First-principles data

PBEsol predicts that orthorhombic Ga$_{2}$W [Cmcm] has a softest optical mode frequency at q = 0 (negative if unstable) of 100.8 1/cm. HSE06 gives orthorhombic PtSr$_{2}$Zn [Amm2] a softest optical mode frequency at q = 0 (negative if unstable) of 69.76 1/cm. r2SCAN+D3(BJ) predicts that CF5NS2 [P-1] (at 1 GPa) has a softest optical mode frequency at q = 0 (negative if unstable) of 42.98 1/cm. PBEsol+U gives cubic HNTi [F$\bar{4}$3m] a softest optical mode frequency at q = 0 (negative if unstable) of 261.2 1/cm. MACE-MPA-0+D3(BJ) (machine-learned potential) gives tetragonal AsP$_{2}$RbZn$_{4}$ [P4/mmm] a softest optical mode frequency at q = 0 (negative if unstable) of 47.63 1/cm. PBEsol predicts that hexagonal MnMoN$_{2}$ [P6$_{3}$/mmc] (remark: not the ground state) has a softest optical mode frequency at q = 0 (negative if unstable) of 95.61 1/cm. r2SCAN predicts that orthorhombic AlMoN$_{2}$Ti$_{2}$ [Imm2] (pressure: 4 GPa) has a softest optical mode frequency at q = 0 (negative if unstable) of 142.2 1/cm. PET-OMAD-S (machine-learned potential) gives ScInAlN3 [P3m1] a softest optical mode frequency at q = 0 (negative if unstable) of 132.8 1/cm, a directionally averaged lattice thermal conductivity κ$_{L}$ at room temperature of 8.776 W/(m K), a κ$_{L}$ perpendicular to c at room temperature of 9.012 W/(m K), a c-axis lattice thermal conductivity at room temperature of 8.305 W/(m K) and an orientation-averaged phonon thermal conductivity at room temperature for isotopically pure material of 8.783 W/(m K). LDA gives orthorhombic Sc$_{2}$Se$_{2}$Te [Immm] a softest optical mode frequency at q = 0 (negative if unstable) of 53.13 1/cm. SevenNet-0 (machine-learned potential) gives trigonal InLiS$_{2}$ [P$\bar{3}$m1] a softest optical mode frequency at q = 0 (negative if unstable) of 71.71 1/cm. HSE06 predicts that rhombohedral Cd$_{2}$Mg$_{3}$S$_{3}$Se$_{2}$ [R3m] has a softest optical mode frequency at q = 0 (negative if unstable) of 28.34 1/cm. r2SCAN gives trigonal Au$_{2}$MgSi$_{2}$Sr [P$\bar{3}$m1] a softest optical mode frequency at q = 0 (negative if unstable) of 58.03 1/cm. MACE-MPA-0 (machine-learned potential) predicts that tetragonal CoNiPt$_{4}$ [P4/mmm] (+2.25% strain along the [100] axis, no transverse cell relaxation) has a softest optical mode frequency at q = 0 (negative if unstable) of 60.73 1/cm. SevenNet-l3i5 (machine-learned potential) predicts that tetragonal CoMoNb$_{2}$ [P4/mmm] (+1.2% [001] uniaxial strain) has a softest optical mode frequency at q = 0 (negative if unstable) of 21.48 1/cm. r2SCAN predicts that rhombohedral B$_{2}$O$_{6}$PtSr [R$\bar{3}$] (ε$_{biax}$ = +3% in the (11$\bar{2}$0) plane, all other strains zero) has a softest optical mode frequency at q = 0 (negative if unstable) of 101.2 1/cm, a ⟨ε$_{∞}$⟩ of 4.150 and a polarization-averaged long-wavelength refractive index of 2.037. r2SCAN predicts that trigonal CdMg$_{2}$O$_{3}$ [P$\bar{3}$m1] (pressure: 4 GPa) has a softest optical mode frequency at q = 0 (negative if unstable) of 139.0 1/cm, a directionally averaged lattice thermal conductivity κ$_{L}$ at room temperature of 12.97 W/(m K), a κ$_{L}$ perpendicular to c at room temperature of 14.24 W/(m K) and an orientation-averaged phonon thermal conductivity at room temperature for isotopically pure material of 13.49 W/(m K). PBEsol gives ZrRu2Si [Fm-3m] (at 1.5 GPa) a softest optical mode frequency at q = 0 (negative if unstable) of 222.4 1/cm, a directionally averaged lattice thermal conductivity κ$_{L}$ at room temperature of 15.83 W/(m K) and an orientation-averaged phonon thermal conductivity at room temperature for isotopically pure material of 17.76 W/(m K). HSE06 predicts that MgInGa4S8 [F-43m] has a softest optical mode frequency at q = 0 (negative if unstable) of 68.94 1/cm. PBEsol gives trigonal CdO [P3m1] a softest optical mode frequency at q = 0 (negative if unstable) of 30.53 1/cm. HSE06 gives cubic AgCdHfPd [F$\bar{4}$3m] a softest optical mode frequency at q = 0 (negative if unstable) of 93.74 1/cm. r2SCAN+rVV10 gives trigonal Ge$_{2}$MnSeTe$_{2}$ [P3m1] (remark: not the ground state) a softest optical mode frequency at q = 0 (negative if unstable) of 46.93 1/cm. PBEsol predicts that PtCu2In [I-4m2] has a softest optical mode frequency at q = 0 (negative if unstable) of 111.9 1/cm, an ab-plane electron-phonon resistivity at room temperature of 8.762 uOhm cm, a c-axis ρ$_{e}$-ph at room temperature of 5.171 uOhm cm, an EPC constant λ of 0.262 and a 300 K electron mean free path of 14.73 nm. PET-OMAD-S (machine-learned potential) gives monoclinic Al$_{2}$Ti$_{5}$ [C2/m] (pressure: 3 GPa) a softest optical mode frequency at q = 0 (negative if unstable) of 164.0 1/cm. PBEsol predicts that trigonal BiCdI$_{6}$Rb [P312] (pressure: 3 GPa) has a softest optical mode frequency at q = 0 (negative if unstable) of -26.49 1/cm, a ⟨ε$_{∞}$⟩ of 5.441, a polarization-averaged long-wavelength refractive index of 2.333 and an extraordinary minus ordinary refractive index of -0.118. r2SCAN gives In4BAs2PSb2 [Cm] (-0.8% biaxial strain in the (001) plane) a softest optical mode frequency at q = 0 (negative if unstable) of 36.83 1/cm. HSE06 predicts that BaSrMo2O8 [Pm] (+1.6% biaxial strain in the (100) plane, other dimensions held) has a softest optical mode frequency at q = 0 (negative if unstable) of 24.05 1/cm. PBEsol+D3(BJ) predicts that cubic FGeNSnSr$_{6}$ [F$\bar{4}$3m] has a softest optical mode frequency at q = 0 (negative if unstable) of -38.98 1/cm. PBEsol gives LuCuSi [P63/mmc] a softest optical mode frequency at q = 0 (negative if unstable) of -78.60 1/cm. PBEsol gives tetragonal GeLaPRu$_{2}$ [I4mm] (ε$_{biax}$ = +2% in the (001) plane, all other strains zero) a softest optical mode frequency at q = 0 (negative if unstable) of 103.8 1/cm. r2SCAN predicts that rhombohedral AuNi$_{5}$Sn$_{6}$ [R$\bar{3}$] ((0001) biaxial strain, ε = -0.75%) has a softest optical mode frequency at q = 0 (negative if unstable) of 70.11 1/cm. r2SCAN gives stannite-type CdCu$_{2}$SnTe$_{4}$ a softest optical mode frequency at q = 0 (negative if unstable) of 44.22 1/cm, a directionally averaged lattice thermal conductivity κ$_{L}$ at room temperature of 5.422 W/(m K), a κ$_{L}$ perpendicular to c at room temperature of 5.754 W/(m K), a c-axis lattice thermal conductivity at room temperature of 4.759 W/(m K) and an orientation-averaged phonon thermal conductivity at room temperature for isotopically pure material of 5.506 W/(m K). r2SCAN predicts that monoclinic Ba$_{4}$Cl$_{4}$ISb [Cm] (+1.5% [010] uniaxial strain) has a softest optical mode frequency at q = 0 (negative if unstable) of 37.86 1/cm, a ⟨ε$_{∞}$⟩ of 3.845 and a polarization-averaged long-wavelength refractive index of 1.961.